At the r²SCAN level, chalcopyrite CuBSe2 (I-42d) shows a heat of formation of -0.19 eV atom⁻¹.

At the HSE level, high-pressure clinoenstatite (MgSiO3) (C2/c) shows a length of lattice vector a of 9.425 angstrom, a length of lattice vector b of 8.852 angstrom, a lattice parameter c of 5.009 angstrom, a density ρ of 3.276 g/cm³, a mean distance to the closest neighbouring atom of 1.696 angstrom and a conventional unit cell angle β of 103.1 deg. In the lab, MgSiO3 (phase not stated) shows a density of 3.16 g/cm³.

According to r²SCAN, CaMg2PAs (Cm) has a ⟨ε<sub>∞</sub>⟩ of 7.332 and a polarization-averaged long-wavelength refractive index of 2.708.

According to rVV10, LaFClI (R3m, No. 160) has an average volume per atom of 27.7 Å3/atom.

According to GGA-PBEsol, CaLa<sub>2</sub>TiO<sub>6</sub> (R-3, No. 148) has a lowest zone-center optical phonon frequency (negative if imaginary) of 56.16 cm-1.

According to HISS, Sr<sub>3</sub>Al<sub>2</sub>O<sub>6</sub> (tristrontium aluminate) (I4/mmm, No. 139) has a calculated E<sub>gap</sub> of 4.49 eV. When Sr3Al2O6 (Pa-3) is measured, the band gap is 6.3 eV.

At the GGA-PBEsol level, TiSiC<sub>2</sub> (P3m1, No. 156) (at 9 GPa) shows a lowest zone-center optical phonon frequency (negative if imaginary) of 212.9 cm-1, a lattice thermal conductivity at 300 K, averaged over x, y and z of 82.33 W/(m·K), a κ<sub>L</sub> perpendicular to c at 300 K of 96.62 W/(m·K), a lattice thermal conductivity in the c direction at 300 K of 53.75 W/(m·K) and an average lattice thermal conductivity of the isotopically pure crystal at 300 K of 87.36 W/(m·K).

According to HSE, K<sub>2</sub>TlAsCl<sub>6</sub> (R3, No. 146) has a calculated E<sub>gap</sub> of 2.96 eV.